{"compound": "bare W(110)", "system": "ordered monolayer of the sulfonic acid C6H6O3S (R-SO3H → RSO3* + ½ H2, R = phenyl), 4.04 molecules per nm², 2 per cell", "method": "optB88-vdW on rev-vdW-DF2 geometries", "remark": "not checked against measurements", "energy change per molecule on reaction of the gas with the uncoated surface (negative if energy is released) [eV]": -2.99}
{"compound": "bare Au(111)", "system": "ordered monolayer of the thiol C11H24S (R-SH → RS* + ½ H2, R = undecyl), 4.58 molecules per nm², 1 per cell", "method": "optB88-vdW on rev-vdW-DF2 geometries", "remark": "not checked against measurements; without the metal adatoms that real thiolates bind; without the herringbone reconstruction", "energy change per molecule on reaction of the gas with the uncoated surface (negative if energy is released) [eV]": -1.78}
{"compound": "adsorbate-free Cu(100) surface", "system": "ordered monolayer of the phosphonic acid C4H11O3P (R-PO(OH)2 → RPO3H* + ½ H2, R = butyl), 5.26 molecules per nm², 2 per cell", "method": "optB88-vdW on rev-vdW-DF2 geometries", "remark": "not checked against measurements; a proton has passed between the heads, so the equation gives their average form", "energy change per molecule on reaction of the gas with the uncoated surface (negative if energy is released) [eV]": -2.23}
{"compound": "bare Co(0001)", "system": "ordered monolayer of the alcohol C4H10O (R-OH → RO* + ½ H2, R = butyl), 4.76 molecules per nm², 1 per cell", "method": "rev-vdW-DF2", "remark": "not checked against measurements", "energy change per molecule on reaction of the gas with the uncoated surface (negative if energy is released) [eV]": -1.00, "energy change per unit area on reaction of the gas with the uncoated surface (negative if energy is released) [eV/nm²]": -4.8, "substrate workfunction (WF) before SAM deposition [eV]": 5.23}
{"compound": "bare rutile TiO2(110)", "system": "ordered monolayer of the thiol C12H26S (R-SH → RS* + H*, R = dodecyl, H* on a surface anion), 3.49 molecules per nm², 2 per cell", "method": "r2SCAN+rVV10 on rev-vdW-DF2 geometries", "remark": "not checked against measurements; sensitive to the slab's thickness; protons moved, so the layer isn't quite the equation's product", "energy change per molecule on reaction of the gas with the uncoated surface (negative if energy is released) [eV]": -1.93}
{"compound": "(-111) face of bare monoclinic HfO2", "system": "ordered monolayer of the phosphonic acid C4H11O3P (R-PO(OH)2 → RPO3H* + H*, R = butyl, H* on a surface anion), 2.29 molecules per nm², 1 per cell", "method": "rev-vdW-DF2", "remark": "not checked against measurements; protons moved, so the layer isn't quite the equation's product", "energy change per molecule on reaction of the gas with the uncoated surface (negative if energy is released) [eV]": -3.85, "energy change per unit area on reaction of the gas with the uncoated surface (negative if energy is released) [eV/nm²]": -8.8}
{"compound": "bare Cu2O(111)", "system": "ordered monolayer of the amine C6H7N (R-NH2 → RNH2*, R = phenyl), 3.23 molecules per nm², 1 per cell", "method": "r2SCAN+rVV10 on rev-vdW-DF2 geometries", "remark": "not checked against measurements; a non-stoichiometric surface may be more stable; includes a rearrangement of the surface", "energy change per molecule on reaction of the gas with the uncoated surface (negative if energy is released) [eV]": -1.85}
{"compound": "bare α-Al2O3(0001)", "system": "ordered monolayer of the sulfonic acid C12H26O3S (R-SO3H → RSO3* + H*, R = dodecyl, H* on a surface anion), 3.41 molecules per nm², 2 per cell", "method": "rev-vdW-DF2", "remark": "not checked against measurements", "energy change per molecule on reaction of the gas with the uncoated surface (negative if energy is released) [eV]": -3.82, "energy change per unit area on reaction of the gas with the uncoated surface (negative if energy is released) [eV/nm²]": -13.0}